Calculated properties

MgNi5Te6 (P-31m) was studied in MACE-MPA-0 (machine-learned potential) (remark: doubtful: the cell and its end members may not have kept one structure), where its energy of mixing from MgTe and NiTe in the P63/mmc structure equals 97.05 meV/atom.